First-principles data

1. orthorhombic HfPdSb [Pnma]: r²SCAN (remark: metallic, and in good metals electrons carry most of the heat) B/G ratio 5.50, compressional wave velocity 3.89 km/s, transverse sound velocity 1.49 km/s, mean sound speed 1.69 km/s, θ_D 187 K, minimum lattice thermal conductivity 0.53 W m⁻¹ K⁻¹
2. cubic MgCoRuGe [F-43m]: r²SCAN (remark: metallic, and in good metals electrons carry most of the heat) B/G ratio 1.76, compressional wave velocity 5.77 km/s, transverse sound velocity 3.28 km/s, mean sound speed 3.65 km/s, θ_D 460 K, minimum lattice thermal conductivity 1.2 W m⁻¹ K⁻¹
3. orthorhombic SrMg5In6 [Cmmm]: r²SCAN (remark: metallic, and in good metals electrons carry most of the heat) B/G ratio 2.27, compressional wave velocity 3.61 km/s, transverse sound velocity 1.90 km/s, mean sound speed 2.12 km/s, θ_D 218 K, minimum lattice thermal conductivity 0.49 W m⁻¹ K⁻¹
4. C24H16Cl4Cu2FeN8 [P-1]: r2SCAN+rVV10 B/G ratio 2.59, compressional wave velocity 3.80 km/s, transverse sound velocity 1.92 km/s, mean sound speed 2.15 km/s, θ_D 286 K, minimum lattice thermal conductivity 0.85 W m⁻¹ K⁻¹
5. SrCaCoF7 [Pnma]: r2SCAN+U B/G ratio 2.53, compressional wave velocity 5.28 km/s, transverse sound velocity 2.69 km/s, mean sound speed 3.01 km/s, θ_D 370 K, minimum lattice thermal conductivity 1.0 W m⁻¹ K⁻¹
6. hexagonal Zr3NiIrPdAl3 [P-6]: r²SCAN (remark: metallic, and in good metals electrons carry most of the heat) B/G ratio 2.26, compressional wave velocity 5.64 km/s, transverse sound velocity 2.97 km/s, mean sound speed 3.32 km/s, θ_D 385 K, minimum lattice thermal conductivity 0.98 W m⁻¹ K⁻¹
7. orthorhombic Sr5Ca5Sb6 [Amm2]: r2SCAN+rVV10 B/G ratio 1.42, compressional wave velocity 4.12 km/s, transverse sound velocity 2.48 km/s, mean sound speed 2.74 km/s, θ_D 254 K, minimum lattice thermal conductivity 0.49 W m⁻¹ K⁻¹
8. hexagonal Hf3Ti2Al3 [P63/mcm]: r²SCAN (remark: metallic, and in good metals electrons carry most of the heat) B/G ratio 1.59, compressional wave velocity 5.27 km/s, transverse sound velocity 3.08 km/s, mean sound speed 3.42 km/s, θ_D 384 K, minimum lattice thermal conductivity 0.90 W m⁻¹ K⁻¹
9. monoclinic CuMg(SeO3)2 [C2/m]: r²SCAN B/G ratio 2.05, compressional wave velocity 4.83 km/s, transverse sound velocity 2.63 km/s, mean sound speed 2.93 km/s, θ_D 366 K, minimum lattice thermal conductivity 0.99 W m⁻¹ K⁻¹
10. orthorhombic Pu3Co [Cmcm]: r²SCAN (remark: metallic, and in good metals electrons carry most of the heat) B/G ratio 2.05, compressional wave velocity 2.32 km/s, transverse sound velocity 1.26 km/s, mean sound speed 1.41 km/s, θ_D 146 K, minimum lattice thermal conductivity 0.33 W m⁻¹ K⁻¹
11. cubic La4Te3 [I-43d]: r2SCAN+rVV10 (remark: metallic, and in good metals electrons carry most of the heat) B/G ratio 1.85, compressional wave velocity 3.92 km/s, transverse sound velocity 2.20 km/s, mean sound speed 2.45 km/s, θ_D 231 K, minimum lattice thermal conductivity 0.46 W m⁻¹ K⁻¹
12. tetragonal La2MnPt4Si3 [P-4m2]: r²SCAN (remark: metallic, and in good metals electrons carry most of the heat) B/G ratio 3.07, compressional wave velocity 4.38 km/s, transverse sound velocity 2.09 km/s, mean sound speed 2.35 km/s, θ_D 264 K, minimum lattice thermal conductivity 0.68 W m⁻¹ K⁻¹
13. orthorhombic SrPtAl [Pbcm]: r²SCAN (remark: metallic, and in good metals electrons carry most of the heat) B/G ratio 2.44, compressional wave velocity 3.75 km/s, transverse sound velocity 1.93 km/s, mean sound speed 2.16 km/s, θ_D 227 K, minimum lattice thermal conductivity 0.53 W m⁻¹ K⁻¹
14. tetragonal La2Au4Ga3Ge [P-4m2]: r²SCAN (remark: metallic, and in good metals electrons carry most of the heat) B/G ratio 3.15, compressional wave velocity 3.67 km/s, transverse sound velocity 1.73 km/s, mean sound speed 1.95 km/s, θ_D 211 K, minimum lattice thermal conductivity 0.52 W m⁻¹ K⁻¹
15. tetragonal Sc2CoSn2 [I41/amd]: r²SCAN (remark: metallic, and in good metals electrons carry most of the heat) B/G ratio 1.71, compressional wave velocity 4.99 km/s, transverse sound velocity 2.86 km/s, mean sound speed 3.18 km/s, θ_D 347 K, minimum lattice thermal conductivity 0.80 W m⁻¹ K⁻¹
16. rhombohedral Gd6WO12 [R-3]: r²SCAN B/G ratio 2.20, compressional wave velocity 5.43 km/s, transverse sound velocity 2.89 km/s, mean sound speed 3.23 km/s, θ_D 398 K, minimum lattice thermal conductivity 1.1 W m⁻¹ K⁻¹